Computed values

r²SCAN+rVV10 run on Hf0.5Zr0.5O2 (polar orthorhombic, Pca2_1) co-doped with Gd on 12.5% and Ce on 6.25% of cation sites, with charge-compensating vacancies on 3.12% of the O sublattice, stress-free, one quasi-random Hf13Zr13Gd4Ce2O62 cell (remark: the polar phase is strongly distorted; a more distorted form of the stress-free polar phase is lower) finished: cell volume normalized per cation site = 34.71 Å^3, avg. polar displacement of anions vs. ideal fluorite lattice sites = 0.167 angstrom
r²SCAN+rVV10 run on polar orthorhombic (Pca21) Hf0.5Zr0.5O2 with Y on 6.25% of the cation sites, Ce on 3.12% of the cation sites and compensating vacancies on 1.56% of the O sites, stress-free, one quasi-random Zr15Hf14Y2CeO63 cell, uniform polarization reversal with the polar and spacer layers swapping roles finished: cell volume per cation at the saddle point = 34.08 Å^3, theoretical band gap (at the transition state) = 2.35 eV
r²SCAN+rVV10 run on HfO2 (polar orthorhombic Pca2₁) doped with Ca on 3.12% of the cation sublattice and charge-balanced by vacancies on 1.56% of O sites, clamped to the polar phase's (111) plane at 0% biaxial strain, in its own lowest orientation, one quasi-random Hf31CaO63 cell finished: cell volume normalized per cation site = 33.29 Å^3, σ∥ (mean in-plane stress, tensile positive) = 0.2 GPa
r²SCAN+rVV10 run on wurtzite GaN with Zn on 4.17% of the cation sites and Nb on 2.08% of the cation sites, stress-free, one quasi-random Ga45Zn2NbN48 cell finished: cell volume normalized per cation site = 22.79 Å^3, ratio of lattice constants c/a = 1.626, average internal parameter u = 0.3770
r²SCAN+rVV10 run on layered hexagonal (held flat) GaN with Ca on 25% of the cation sites and Ta on 12.5% of the cation sites, stress-free, one quasi-random Ga30Ca12Ta6N48 cell finished: cell volume normalized per cation site = 25.01 Å^3, ratio of lattice constants c/a = 1.292
r²SCAN+rVV10 run on polar orthorhombic (Pca21) HfO2 with Gd on 6.25% of the cation sites and Ta on 6.25% of the cation sites, stress-free, one quasi-random Hf28Gd2Ta2O64 cell, uniform polarization reversal through the tetragonal structure (remark: 4f levels left out) finished: cell volume per cation at the saddle point = 33.51 Å^3, theoretical band gap (at the transition state) = 4.39 eV
r²SCAN+rVV10 run on boron-doped wurtzite AlN (16.7% of cation sites), stress-free, one quasi-random Al40B8N48 cell, uniform polarization reversal through the layered hexagonal structure finished: cell volume per cation at the saddle point = 18.98 Å^3, transition-state c/a ratio = 1.439, theoretical band gap (at the transition state) = 3.62 eV
r²SCAN+rVV10 run on cation-vacancy-compensated O-doped zinc blende Al0.75Sc0.25N (O on 12.5% of anion sites, vacancies on 4.17% of cation sites), stress-free, one quasi-random Al34Sc12N42O6 cell finished: cell volume normalized per cation site = 22.57 Å^3
r²SCAN+rVV10 run on ZrO2 with the monoclinic P21/c structure and 12.5% cationic substitution by Ti, clamped to the polar phase's (111) plane at 0% biaxial strain, in its own lowest orientation, one quasi-random Zr28Ti4O64 cell (remark: the monoclinic phase is strongly distorted) finished: cell volume normalized per cation site = 34.97 Å^3, σ∥ (mean in-plane stress, tensile positive) = 2.3 GPa
r²SCAN+rVV10 run on scandium-doped wurtzite AlN (33.3% of cation sites), (0001) film at -3% biaxial strain, one quasi-random Al32Sc16N48 cell finished: cell volume normalized per cation site = 22.39 Å^3, ratio of lattice constants c/a = 1.633, average internal parameter u = 0.3799, σ∥ (mean in-plane stress, tensile positive) = -10.1 GPa
r²SCAN+rVV10 run on tetragonal (P42/nmc) ZrO2 with Mn on 9.38% of the cation sites and compensating vacancies on 4.69% of the O sites, stress-free, one quasi-random Zr29Mn3O61 cell (remark: an electronic state is unsure) finished: cell volume normalized per cation site = 33.22 Å^3, net spin moment per supercell from a spin-parallel start = 15 Bohr magnetons
r²SCAN+rVV10 run on cubic rocksalt (B1) ZnO with 4.17% cadmium substitution on the cation sublattice, stress-free, one quasi-random Zn46Cd2O48 cell finished: cell volume normalized per cation site = 19.53 Å^3
r²SCAN+rVV10 run on ZrO2 (polar orthorhombic Pca2₁) doped with Mg on 3.12% of the cation sublattice and charge-balanced by vacancies on 1.56% of O sites, (111) film at -3% biaxial strain, one quasi-random Zr31MgO63 cell, lowest unconstrained path found for polarization reversal in 32 formula units finished: cell volume per cation at the saddle point = 32.82 Å^3, theoretical band gap (at the transition state) = 4.06 eV
r²SCAN+rVV10 run on antipolar orthorhombic Pbca Hf0.5Zr0.5O2 with a gadolinium cation fraction of 6.25% and a compensating oxygen-vacancy concentration of 1.56% of O sites, clamped to the polar phase's (001) plane at +3% biaxial strain, in its own lowest orientation, one quasi-random Hf15Zr15Gd2O63 cell finished: cell volume normalized per cation site = 34.72 Å^3, σ∥ (mean in-plane stress, tensile positive) = 10.2 GPa
r²SCAN+rVV10 run on polar orthorhombic (Pca21) Hf0.5Zr0.5O2 with S on 6.25% of the anion sites, stress-free, one quasi-random Hf16Zr16O60S4 cell finished: cell volume normalized per cation site = 34.57 Å^3, avg. polar displacement of anions vs. ideal fluorite lattice sites = 0.359 angstrom
r²SCAN+rVV10 run on polar o-HfO2 co-doped on the cation sublattice with Y (6.25%) and Ta (6.25%), (001) film at 0% biaxial strain, one quasi-random Hf28Y2Ta2O64 cell finished: cell volume normalized per cation site = 33.30 Å^3, avg. polar displacement of anions vs. ideal fluorite lattice sites = 0.285 angstrom, σ∥ (mean in-plane stress, tensile positive) = 0.0 GPa
r²SCAN+rVV10 run on boron-doped wurtzite GaN (16.7% of cation sites), (0001) film at -1% biaxial strain, one quasi-random Ga40B8N48 cell, uniform polarization reversal through the layered hexagonal structure finished: cell volume per cation at the saddle point = 21.85 Å^3, transition-state c/a ratio = 1.797, theoretical band gap (at the transition state) = 2.48 eV
r²SCAN+rVV10 run on Hf0.5Zr0.5O2 (polar orthorhombic Pca2₁) doped with Zn on 3.12% of the cation sublattice and charge-balanced by vacancies on 1.56% of O sites, stress-free, one quasi-random Zr16Hf15ZnO63 cell finished: cell volume normalized per cation site = 33.52 Å^3, avg. polar displacement of anions vs. ideal fluorite lattice sites = 0.271 angstrom
r²SCAN+rVV10 run on tetragonal (P42/nmc) Hf0.5Zr0.5O2 with Ge on 6.25% of the cation sites, clamped to the polar phase's (001) plane at +1% biaxial strain, in its own lowest orientation, one quasi-random Hf15Zr15Ge2O64 cell (remark: the tetragonal cell is distorted, and is tetragonal only on average) finished: cell volume normalized per cation site = 33.95 Å^3, σ∥ (mean in-plane stress, tensile positive) = 2.7 GPa
r²SCAN+rVV10 run on polar orthorhombic (Pca21) Hf0.5Zr0.5O2 with Ga on 6.25% of the cation sites and compensating vacancies on 1.56% of the O sites, (111) film at +1% biaxial strain, one quasi-random Hf15Zr15Ga2O63 cell, uniform polarization reversal through the tetragonal structure (remark: the tetragonal structure is distorted) finished: cell volume per cation at the saddle point = 33.80 Å^3, theoretical band gap (at the transition state) = 4.03 eV
r²SCAN+rVV10 run on AlN (wurtzite), Hf content 6.25% of cation sites, compensating cation vacancies 2.08% of cation sites, (0001) film at +3% biaxial strain, one quasi-random Al44Hf3N48 cell finished: cell volume normalized per cation site = 22.09 Å^3, ratio of lattice constants c/a = 1.510, average internal parameter u = 0.3955, σ∥ (mean in-plane stress, tensile positive) = 11.4 GPa
r²SCAN+rVV10 run on polar orthorhombic (Pca21) Hf0.5Zr0.5O2 with Sc on 6.25% of the cation sites and compensating vacancies on 1.56% of the O sites, clamped to the polar phase's (001) plane at +2% biaxial strain, in its own lowest orientation, one quasi-random Hf15Zr15Sc2O63 cell finished: cell volume normalized per cation site = 34.22 Å^3, σ∥ (mean in-plane stress, tensile positive) = 6.0 GPa
r²SCAN+rVV10 run on wurtzite GaN co-doped with Li (4.17% of cation sites) and P (4.17% of cation sites), stress-free, one quasi-random Ga44Li2P2N48 cell finished: cell volume normalized per cation site = 22.37 Å^3, ratio of lattice constants c/a = 1.629, average internal parameter u = 0.3767
r²SCAN+rVV10 run on indium-doped wurtzite Al0.75Sc0.25N (4.17% of cation sites), stress-free, one quasi-random Al34Sc12In2N48 cell finished: cell volume normalized per cation site = 22.83 Å^3, ratio of lattice constants c/a = 1.560, average internal parameter u = 0.3895